Within transition-state theory on optB88-vdW//r2SCAN+rVV10 (no better than guessing on published processes), the initial uptake of tetrakis(ethylmethylamido)hafnium with no inhibitor on Si(110)–H (1 H per top Si) versus amorphous SiO2 with 4.1 OH per square nanometre (precursor at 10 Pa) (remark: r2SCAN+rVV10 missed its lab check on sticking probabilities; first steps on ideal surfaces, not a film's selectivity; one patch of a glass that a learned potential made; the slab has a lower form; this approach missed its lab check on selectivity; uptake on H-terminated Si(110) may be too high; uptake on SiO2 may be too high) is found to have a log10 of the uptake rate on H-terminated Si(110) over that on SiO2 (150 °C) of -4.7, a log10 of the uptake rate on H-terminated Si(110) over that on SiO2 (250 °C) of -5.1 and a log10 of the uptake rate on H-terminated Si(110) over that on SiO2 (350 °C) of -5.3.